crystal	space group	system	theory	remark	result
TmNiSb (110)	F-43m	slab thickness = 4.4 Å	DFT-PBEsol	-	DOS near E_F (about ±0.2 eV) 3.501 states/eV per atom; spin polarization near E_F -79.46 %; maximum spin magnetic moment on a single atom 1.334 μ_B
NdRuAsO	P4/nmm	-	PBEsol+DMFT	-	long-time d-shell moment in the paramagnet (maximum over sites) 0.108 μ_B; maximum equal-time d-shell moment 1.475 μ_B; quasiparticle mass renormalization 1.147
TiMn2S6	P-3m1	neutral S vacancy (site 2 of 3), 36-atom cell, from the pure elements	DFT-r2SCAN	doubtful: it includes the strain energy of another functional's geometry	formation energy E_f 1.35 eV
MgIrPtZn	F-43m	neutral Mg_Ir defect, 32-site supercell, all Δμ = 0 relative to the elemental phases	DFT-r2SCAN	-	formation energy E_f -0.29 eV
CaAg5F8	I-4	O_F defect (2-fold site), on 1 of 16 sublattice sites	DFT (LDA)	doubtful: it includes the strain energy of another functional's geometry	ΔE_sub 1.54 eV
Mg4LaIr2 (100)	P42/mnm	slab thickness = 8.4 Å	DFT (LDA)	doubtful: it includes the strain energy of another functional's geometry	surface energy σ 1.42 J m-2
V2Fe3Pt3	C222	-	optB88-vdW	doubtful: it includes the strain energy of another functional's geometry	ΔH_f -0.33 eV atom⁻¹
Ca2CdO3	P-3m1	Cl_O defect (next to 3 Ca and 3 Cd), on 1 of 12 sublattice sites	DFT-r2SCAN	doubtful: the moment doesn't fit the electron count, so bands are partly filled on this k-mesh	calculated largest energy gap near the Fermi level 2.268 eV; calculated HOMO-LUMO gap 0.000 eV
Sr2Pd3ZnSi4	P-4m2	-	LAK	-	DOS near E_F (about ±0.4 eV) 0.390 states/eV per atom
Ta3Ti2Ru7	P-3m1	-	DFT-r2SCAN	-	DOS near E_F (about ±0.4 eV) 1.066 states/eV per atom
VCo3Si5	I-4m2	Pd_Co defect (next to 8 Si), on 1 of 12 sublattice sites	HSEsol+SOC	-	DOS near E_F (about ±0.4 eV) 0.222 states/eV per atom
Ba3SrIn2Ga2O10	P1	-	DFT-r2SCAN	-	m_e* 0.29 m_0
CaV2O6 (calcium metavanadate)	C2/m	Nb_V defect, on 1 of 6 sublattice sites	DFT-PBEsol	-	unit cell dimension a 10.70 angstrom; b 3.643 angstrom; unit-cell edge length c 7.232 angstrom; mean dopant-site bond length (CN = 5) 1.929 angstrom; change in cell volume per atom 2.458 %
Co4Zn	I4/m	(101) surface, 8.9 Å film	DFT-HSE06	doubtful: the cells may be in different spin or electronic states, so their differences needn't come from the stated change	DOS near E_F (about ±0.2 eV) 0.223 states/eV per atom; spin polarization near E_F 24.65 %; maximum spin magnetic moment on a single atom 2.051 μ_B
MgCdSe2	Pmc21	neutral Se vacancy (site 1 of 2), 32-atom cell	DFT-PBEsol	-	average outward breathing displacement of the defect's nearest neighbours -0.267 angstrom; max. displacement of host atoms 0.718 angstrom
Ni2CuAuTe8	C2/m	-	DFT-r2SCAN	-	DOS near E_F (about ±0.4 eV) 0.522 states/eV per atom; mixing enthalpy with respect to P2/m NiAuTe4 and P2/m NiCuTe4 4.252 meV per atom